* near-interface Ge vacancy, SiO2 on relaxed (001) Si0.25Ge0.75, Si0.25Ge0.75 side of interface 2, d = 6.1 Å, NN = 3 Ge + 1 Si: TASK (remark: one site in one model; shallow levels aren't counted; a nearby site is lower; a lower state of another sort isn't counted) preferred charge state in the p-type limit (Fermi level at the Si0.25Ge0.75 VBM) 0.00 e, stable charge state at the CBM of Si0.25Ge0.75 -2 e